Ga2NP (P3m1); r²SCAN; D_calc: 4.907 g/cm3; mean nearest-neighbour distance: 2.067 angstrom; lattice parameter along the a axis: 3.514 angstrom; c: 5.837 angstrom; average Ga-site bond length (first coordination sphere): 2.123 angstrom
HfZrN2 (P3m1); GGA-PBE; D_calc: 10.36 g/cm3; mean nearest-neighbour distance: 2.280 angstrom; lattice parameter along the a axis: 3.173 angstrom; c: 16.42 angstrom
L12 Ni3Mn (Pm-3m, #221); GGA-PBE; D_calc: 8.466 g/cm3; mean nearest-neighbour distance: 2.521 angstrom; lattice parameter along the a axis: 3.565 angstrom; Mn-site bond length averaged over the 12 nearest neighbours: 2.521 angstrom; vs expt.: a = 3.593 Å (L1_2)
rhombohedral PbSiBiSb (R3m, #160); rev-vdW-DF2; D_calc: 7.474 g/cm3; mean nearest-neighbour distance: 2.752 angstrom; lattice parameter along the a axis: 3.782 angstrom; c: 30.46 angstrom; average Bi-site bond length (first coordination sphere): 2.737 angstrom
monoclinic YInN2 (C2/m, #12); GGA-PBE; D_calc: 6.885 g/cm3; mean nearest-neighbour distance: 2.372 angstrom; lattice parameter along the a axis: 17.65 angstrom; lattice parameter b: 3.416 angstrom; c: 5.871 angstrom; β angle of the conventional unit cell: 108.7 °
hexagonal LaNi4Au (P-6m2, #187); GGA-PBEsol; D_calc: 10.34 g/cm3; mean nearest-neighbour distance: 2.541 angstrom; lattice parameter along the a axis: 5.117 angstrom; c: 4.040 angstrom; Au-site bond length averaged over the 6 nearest neighbours: 2.548 angstrom
rock-salt TiN (Fm-3m, #225), -1.5% biaxial strain in the (001) plane; LDA; D_calc: 5.777 g/cm3; mean nearest-neighbour distance: 2.057 angstrom; minimum first-shell coordination distance d_min of N: 2.057 angstrom; largest N–ligand distance in the first coordination shell: 2.101 angstrom; ε_⊥ (normal to the (001) plane): 0.605 %; vs expt.: unstrained TiN (face-centred cubic, Fm-3m): density 5.43 g/cm³
hexagonal Ba2AgAuP2 (P-6m2, #187); GGA-PBE; D_calc: 6.687 g/cm3; mean nearest-neighbour distance: 2.878 angstrom; lattice parameter along the a axis: 4.487 angstrom; c: 9.134 angstrom; Ba-site bond length averaged over the 12 nearest neighbours: 3.453 angstrom
trigonal TaReS2Se2 (P3m1, #156); PBE+D3(BJ); D_calc: 8.567 g/cm3; mean nearest-neighbour distance: 2.468 angstrom; lattice parameter along the a axis: 3.319 angstrom; c: 23.95 angstrom; Re-site bond length averaged over the 6 nearest neighbours: 2.459 angstrom
trigonal Ba2SrZr3O9 (P-3m1, #164); GGA-PBE; D_calc: 5.761 g/cm3; mean nearest-neighbour distance: 2.279 angstrom; lattice parameter along the a axis: 5.964 angstrom; c: 7.299 angstrom; Zr-site bond length averaged over the 3 nearest neighbours: 2.107 angstrom
trigonal ordered ReS1.5Te0.5 (P3m1, #156); PBE+D3(BJ); D_calc: 8.845 g/cm3; mean nearest-neighbour distance: 2.445 angstrom; lattice parameter along the a axis: 3.230 angstrom; c: 12.39 angstrom; Re-site bond length averaged over the 6 nearest neighbours: 2.482 angstrom
orthorhombic GeSiO3 (Amm2, #38); GGA-PBE; D_calc: 4.055 g/cm3; mean nearest-neighbour distance: 1.766 angstrom; lattice parameter along the a axis: 3.009 angstrom; lattice parameter b: 5.839 angstrom; c: 6.932 angstrom
Pb2HfNbO6 (P4/mmm); GGA-PBEsol; D_calc: 9.599 g/cm3; mean nearest-neighbour distance: 2.193 angstrom; lattice parameter along the a axis: 4.075 angstrom; c: 8.146 angstrom; Nb-site bond length averaged over the 6 nearest neighbours: 2.025 angstrom
tetragonal ZnNiPCl (I-4m2, #119); GGA-PBE; D_calc: 4.635 g/cm3; mean nearest-neighbour distance: 2.358 angstrom; lattice parameter along the a axis: 4.629 angstrom; c: 12.74 angstrom; Zn-site bond length averaged over the 5 nearest neighbours: 2.439 angstrom
TaW3O8 (Cmmm); GGA-PBE; D_calc: 10.31 g/cm3; mean nearest-neighbour distance: 2.007 angstrom; lattice parameter along the a axis: 7.050 angstrom; lattice parameter b: 7.074 angstrom; c: 5.558 angstrom; W-site bond length averaged over the 6 nearest neighbours: 2.048 angstrom
rhombohedral Sn4PbGe5 (R3m, #160); r²SCAN; D_calc: 5.882 g/cm3; mean nearest-neighbour distance: 2.617 angstrom; lattice parameter along the a axis: 4.362 angstrom; c: 53.72 angstrom; Pb-site bond length averaged over the 4 nearest neighbours: 2.755 angstrom